| compound | case | theory | depth of the O K edge's first peak under the conduction band by the Bethe-Salpeter equation [eV] | linear dichroism of the O K edge [Mb] |
|---|---|---|---|---|
| huntite-type YAB | element: O, site: O1 | BSE on r²SCAN | 2.2 | 2.44 |